Task: estimate the r2SCAN result for a neutral As vacancy (VAs) (next to 3 Al and 1 Ga) in monoclinic ordered Ga₀.₂₅Al₀.₇₅P₀.₂₅As₀.₇₅ (Pm, monoclinic) (pure-element reservoirs, 32-atom supercell) (remark: doubtful: it includes the strain energy of another functional's geometry).
Answer: defect formation energy 4.24 eV